Calculated properties

MACE-MPA-0 (machine-learned potential) gives WTi3O8 in Cm (remark: without LO-TO splitting) a highest zone-center phonon frequency of 653 cm-1.
PBE predicts that HfSiC2 in R3m (+2.25% biaxial strain in the (0001) plane, other dimensions held) (remark: without LO-TO splitting) has a highest zone-center phonon frequency of 733 cm-1.